First-principles data

- single W atom on freestanding pristine hexagonal bilayer SiO2, at the transition state for passing through: r²SCAN+rVV10 (remark: the top is a crossing of two electronic states) out-of-plane distance from the centre plane of the sheet 2.84 angstrom, atomic moment of tungsten by Hirshfeld analysis 3.70 μ_B, total spin magnetic moment 6 μ_B, deformation energy of the sheet 0.32 eV
- one Ca atom on free-standing monolayer 1T-HfSe2 with two Se vacancies, one in each face and as close as they can be, where it lands: r²SCAN+rVV10 (remark: this method missed its lab check) out-of-plane distance from the centre plane of the sheet 2.72 angstrom
- single Pb atom on freestanding 1H-phase WSe2 monolayer with both Se atoms removed from each of two neighbouring columns, at the transition state for passing through: r²SCAN+rVV10 out-of-plane distance from the centre plane of the sheet 0.91 angstrom, atoms-in-molecules (AIM) charge on Pb -0.08 e, atomic moment of lead by Hirshfeld analysis 0.00 μ_B, total spin magnetic moment 0.0 μ_B, r_min(Pb–W) 2.60 angstrom, deformation energy of the sheet 3.25 eV
- one strontium atom on an unsupported 1T-TiS2 monolayer with two sulfur vacancies, one on each side, at the closest possible distance, where it lands: r²SCAN+rVV10 (remark: this method missed its lab check) out-of-plane distance from the centre plane of the sheet 2.39 angstrom